Calculated properties

AsNaP₂S₆ (space group #1)
functional: DFT (r2SCAN)
net magnetization: 0.00 μB/atom

CaPbSe₄Sr₂ (space group #123), wavelength: 980, thickness: 1000, diameter: 20, bias: 1, gap: HSE06, bands: hse06
functional: a photodiode's simulation (drift-diffusion, with HSE06's gap and carriers and r2SCAN+rVV10's spectrum)
photodiode f_3dB: 11.69 GHz
quantum efficiency at a wavelength of 980 nm: 100 %
bandwidth-efficiency product (BEP): 11.66 GHz
saturation current density J_sat: 1461.7 A/cm²

CoCs₂H₆Li (space group #164)
functional: r2SCAN+rVV10
volume per atom: 15.0 Å³/atom

CSY₂ (space group #194)
functional: hybrid DFT (HSE06)
calculated Eg (direct): 0.98 eV
mass per unit volume: 4.82 g/cm³

Al₂BeC₂ (space group #160), carriers: electrons
functional: full matrix elements in PBEsol, on HSE06's bands
full-matrix-element electron mobility: 880 cm²/(V s)

Cs₄PbSnZn₂ (space group #59)
functional: hybrid DFT (HSE06)
calculated energy band gap: 0.83 eV

Al₃AsS₆ (space group #173)
functional: time-dependent LDA
TDDFT principal electron energy-loss peak position: 18.0 eV

AsLaNiO₆ (space group #188)
functional: DFT (r2SCAN)
modulus of elasticity in shear: 63 GPa
E: 168 GPa